{"formula": "scheelite-type BaWO₄", "sg": "I4₁/a, tetragonal", "case": "hydrogen interstitial defect, at the chemical potential limit most favorable to the defect", "xc": "r2SCAN with HSE06 band edges", "formation energy (EF = Eg/2) [eV]": 1.23}
{"formula": "(101̄0) Zr₄Al₃C₆ surface", "sg": "P6₃/mmc, hexagonal", "case": "top layer Zr₂Al₃C₅, then Zr₂Al₃C₅", "xc": "r²SCAN", "work function φ [eV]": 4.2}
{"formula": "(101) MgZr₃N₄ surface", "sg": "I4/mmm, tetragonal", "case": "top layer half a plane of MgN, then ZrN", "xc": "r²SCAN", "change in distance of the outermost Mg atoms from the slab midplane on relaxation [Å]": -0.09, "change in distance of the outermost N atoms from the slab midplane on relaxation [Å]": -0.11}
{"formula": "CuHg₂AlSe₄", "sg": "I4̄, tetragonal", "case": "neutral vacancy on the mercury sublattice, Wyckoff position 2c at (0, 0.5, 0.25), Hg-rich limit", "xc": "r2SCAN+rVV10", "E_form [eV]": 1.0}
{"formula": "ZnPtF₆", "sg": "R3̄, rhombohedral", "case": "substitutional oxygen impurity at the fluorine site", "xc": "HSE", "trap level Et − Ev (0/1+) [eV]": 0.43, "trap depth Ec − Et (0/1+) [eV]": 3.93, "trap level Et − Ev (1−/0) [eV]": 3.31, "trap depth Ec − Et (1−/0) [eV]": 1.06}
{"formula": "Ba2CaIrO6", "sg": "Fm-3m", "case": "(100) surface, ending in CaIrO4 over O and, on the other side, ending in O over 2 Ba", "xc": "r²SCAN", "avg. surface energy γs [J m-2]": 1.14, "occupied surface-state level above the bulk VBM [eV]": 0.36, "tensile surface stress averaged over both faces and all in-plane directions [N/m]": 1.1}
{"formula": "Ba₂YAlSe₅", "sg": "P1̄, triclinic", "case": "vacancy on the aluminum sublattice, at the chemical potential limit most favorable to the defect", "xc": "r2SCAN+rVV10 with HSE06 band edges", "remark": "further charges may be stable", "formation energy (EF = Eg/2) [eV]": 1.48}
{"formula": "FePt0.25Pd0.75", "sg": "P4/mmm", "case": "random alloy", "xc": "r²SCAN", "cell volume per atom [Å³/atom]": 14}
{"formula": "ZnInGaO4", "sg": "Cmcm", "case": "Li on Zn's site", "xc": "r2SCAN with HSE06 band edges", "remark": "further charges may be stable", "number of unpaired electrons per defect of charge 0": 1, "number of unpaired electrons per defect of charge -1": 0.00}
{"formula": "SbAs₃Se₆", "sg": "P2₁/m, monoclinic", "case": "substitutional fluorine impurity at the selenium site, atomic position 2e: 0.98, 0.25, 0.63", "xc": "HSE", "trap level Et − Ev (1−/1+) [eV]": 0.78, "trap depth Ec − Et (1−/1+) [eV]": 0.16}
{"formula": "(001) LaNiPdSi₂ surface", "sg": "I4̄m2, tetragonal", "case": "top layer half a plane of La, then Si", "xc": "r²SCAN", "γ_surf [J m-2]": 1.6}
{"formula": "(101) BaFe₂S₃ surface", "sg": "Pm, monoclinic", "case": "top layer S, then Fe, from the bulk band edges", "xc": "r²SCAN", "CBM depth below vacuum [eV]": 4.9}
{"formula": "pyrite-type MgO₂", "case": "hydrogen interstitial defect", "xc": "r2SCAN with HSE06 band edges", "remark": "further charges may be stable", "0–0 transition energy for electron capture starting from charge state 0 [eV]": 3.93, "dFC (electron capture, initial charge state 0) [eV]": 1.09, "mean phonon energy ħω for electron capture at q = 0 [meV]": 76, "lower bound to the Huang-Rhys S factor for electron capture at a centre in charge state 0": 14.3, "classical electron capture barrier ΔEb (initial charge 0) [eV]": 1.86, "peak emission energy Eem for electron capture at charge 0 (if radiative) [eV]": 2.84}
{"formula": "chalcopyrite AgAlSe₂", "case": "aluminum-on-selenium antisite defect", "xc": "DD-RSH-CAM", "trap level Et − Ev (1−/0) [eV]": 2.08, "trap depth Ec − Et (1−/0) [eV]": 0.84}
{"formula": "hexagonal La₂O₃", "sg": "P3̄m1, trigonal", "case": "oxygen self-interstitial complexed with a substitutional germanium impurity at the lanthanum site", "xc": "HSE", "metastable trap level Et − Ev (0/1+) [eV]": 2.15, "metastable trap depth Ec − Et (0/1+) [eV]": 3.16, "metastable trap level Et − Ev (1−/0) [eV]": 1.21, "metastable trap depth Ec − Et (1−/0) [eV]": 4.09, "metastable trap level Et − Ev (2−/1−) [eV]": 4.62, "metastable trap depth Ec − Et (2−/1−) [eV]": 0.69}
{"formula": "(100) C₃H₄KN₇O surface", "sg": "P2₁, monoclinic", "case": "top layer 2 H, then CN (out of CH₂N), half a plane of N₄O₂, C, 2 H (out of CH₂N) and C", "xc": "r2SCAN+rVV10", "azimuthally averaged tensile surface stress [N/m]": 0.1}